When an In atom (bonded to 5 O; 3.62 Å from the defect) at an O vacancy holding two H (charge 0; as two H on metals; the missing O was bonded to 2 Ga and 1 Zn; nearest metals Zn at 1.8 Å, Ga at 2.0 Å, Ga at 2.2 Å, In at 3.6 Å and Zn at 3.7 Å) in amorphous phase of InGaZnO4 (270 K/ps quench) is calculated with LAK on r²SCAN geometries (remark: such values missed their lab check, which had only other elements; a learned potential made the glass; includes a lasting rearrangement of the glass), the C_Q(¹¹⁵In) is -246 MHz.